HSE06 ΔSCF on r2SCAN geometries run on monoclinic hafnia, Sc_Hf-Zr_Hf, charge -1, atom: Sc with 7 O at 2.06 to 2.32 Å, part of the defect (remark: such values missed their lab check, which had only other elements) finished: Sc 2p core-level shift with respect to Sc_Hf in the -1 charge state = 0.02 eV